Crystal & Symmetry & Functional & Remark & Result \\
\hline
Ca1 Cu1 O1 S1 & #129 & DFT (PBEsol) & doubtful & electronic DOS in a window of about ±0.2 eV centered on the Fermi energy 0.887 states/eV per atom \\
Be1 Se4 Zn3 & #121 & DFT (PBEsol) & - & bulk modulus 68 GPa \\